Calculated properties

Crystal, Symmetry, Case, Method, Remark, Result
"a-HfO2 surface, OH coverage 6.7 nm⁻²", -, "etch step *Hf + *OH + HF(g) + NH3(g) → *Hf-F + H2O(g) + NH3(g) (HF turning OH into H2O, with NH3 as the proton's relay), 1.19 nm² surface cell", RPBE//r2SCAN+rVV10, not checked against measurements; a higher saddle may lie on the way; one patch of a glass that a learned potential made; the product is barely a minimum; the saddle covers only a later part of the step; the saddle covers only part of the step, reverse barrier (from the adsorbed products) 0.03 eV
Mn at the symmetric tilt GB in hcp Ru with boundary plane (20-21) and tilt axis [1-210], -, 1.39 at/nm² of solute, DFT (r2SCAN), this method missed its lab check, segregation energy from its most stable site in bulk Ru (negative if bound) (most stable site) -0.41 eV
Pt, Fm-3m, "I trapped at a vacancy, vacancies in equilibrium, under 1 bar of I2, if no compound forms", r2SCAN+rVV10 on rescaled r2SCAN geometries, "not checked against measurements; run without spin, though r2SCAN would give the crystal moments", log10 of the solubility in I atoms per host atom (100 °C) -36.0; log10 of the solubility in I atoms per host atom (400 °C) -21.6; log10 of the solubility in I atoms per host atom (800 °C) -14.9
tungsten carbide (WC), P-6m2, "iridium on the carbon site, element-rich limits at μi = μi(pure element) or where a vacancy formation energy reaches zero, other compounds neglected", PBEsol on r2SCAN geometries, not checked against measurements, "solution energy (W-rich, Ir from bulk Ir) 7.69 eV; solution energy (C-rich, Ir from bulk Ir) 8.18 eV"